{"compound": "In2CdSc3La3Mg3", "space_group": "#44", "method": "MACE-MPA-0 (machine-learned potential)", "polycrystalline shear modulus in the Voigt-Reuss-Hill approximation [GPa]": 22.61, "isotropic Young's modulus in the Voigt–Reuss–Hill (VRH) scheme [GPa]": 58.92, "Γ-point frequency of the computational cell's topmost phonon branch [cm⁻¹]": 207.3, "enthalpy of mixing ΔH_mix from the F-43m end members MgLaScIn and MgLaScCd [meV/atom]": 0.722, "Hill-averaged Poisson ratio": 0.303, "polycrystalline longitudinal elastic wave velocity v_l [km s⁻¹]": 3.994}
{"compound": "Cu2Mg2Ba3As4", "space_group": "#164", "method": "PET-OMat-S+D3(BJ) (machine-learned potential)", "polycrystalline shear modulus in the Voigt-Reuss-Hill approximation [GPa]": 35.83, "isotropic Young's modulus in the Voigt–Reuss–Hill (VRH) scheme [GPa]": 87.57, "elastic stiffness coefficient c11 [GPa]": 102.4, "elastic stiffness coefficient c12 [GPa]": 31.73, "elastic stiffness coefficient c13 [GPa]": 27.76, "elastic stiffness coefficient c33 [GPa]": 93.60}
{"compound": "Al2AuY", "space_group": "#63", "method": "SevenNet-l3i5 (machine-learned potential)", "polycrystalline shear modulus in the Voigt-Reuss-Hill approximation [GPa]": 30.72, "isotropic Young's modulus in the Voigt–Reuss–Hill (VRH) scheme [GPa]": 83.21, "Hill-averaged Poisson ratio": 0.354, "polycrystalline longitudinal elastic wave velocity v_l [km s⁻¹]": 4.357, "polycrystalline shear wave velocity [km s⁻¹]": 2.071, "θ_D from elastic constants [K]": 256.8}
{"compound": "Ti2NbAu", "space_group": "P4/mmm", "method": "PET-MAD-S 1.6 (machine-learned potential)", "polycrystalline shear modulus in the Voigt-Reuss-Hill approximation [GPa]": 48.61, "isotropic Young's modulus in the Voigt–Reuss–Hill (VRH) scheme [GPa]": 130.4, "elastic stiffness coefficient c11 [GPa]": 176.2, "elastic stiffness coefficient c12 [GPa]": 137.2, "elastic stiffness coefficient c13 [GPa]": 100.9, "elastic stiffness coefficient c33 [GPa]": 205.2}
{"compound": "Nb4Ta2C3N3", "space_group": "#156", "method": "MACE-MPA-0 (machine-learned potential)", "polycrystalline shear modulus in the Voigt-Reuss-Hill approximation [GPa]": 146.4, "isotropic Young's modulus in the Voigt–Reuss–Hill (VRH) scheme [GPa]": 381.2, "elastic stiffness coefficient c11 [GPa]": 558.9, "elastic stiffness coefficient c12 [GPa]": 226.4, "elastic stiffness coefficient c13 [GPa]": 218.6, "elastic stiffness coefficient c33 [GPa]": 454.2}
{"compound": "RhNaTe2", "space_group": "#166", "method": "PET-MAD-S 1.6 (machine-learned potential)", "polycrystalline shear modulus in the Voigt-Reuss-Hill approximation [GPa]": 19.98, "isotropic Young's modulus in the Voigt–Reuss–Hill (VRH) scheme [GPa]": 51.99, "elastic stiffness coefficient c11 [GPa]": 97.93, "elastic stiffness coefficient c12 [GPa]": 36.57, "elastic stiffness coefficient c13 [GPa]": 26.89, "elastic stiffness coefficient c33 [GPa]": 46.34}
{"compound": "Hg3ZnSeTe3", "space_group": "#160", "method": "DFT-PBEsol", "polycrystalline shear modulus in the Voigt-Reuss-Hill approximation [GPa]": 15.43, "isotropic Young's modulus in the Voigt–Reuss–Hill (VRH) scheme [GPa]": 41.59, "elastic stiffness coefficient c11 [GPa]": 71.44, "elastic stiffness coefficient c12 [GPa]": 35.89, "elastic stiffness coefficient c13 [GPa]": 29.62, "elastic stiffness coefficient c33 [GPa]": 75.53}
{"compound": "AlNiMo", "space_group": "#74", "method": "PET-OMat-S (machine-learned potential)", "polycrystalline shear modulus in the Voigt-Reuss-Hill approximation [GPa]": 130.3, "isotropic Young's modulus in the Voigt–Reuss–Hill (VRH) scheme [GPa]": 322.4, "Hill-averaged Poisson ratio": 0.237, "polycrystalline longitudinal elastic wave velocity v_l [km s⁻¹]": 7.034, "polycrystalline shear wave velocity [km s⁻¹]": 4.132, "θ_D from elastic constants [K]": 577.5}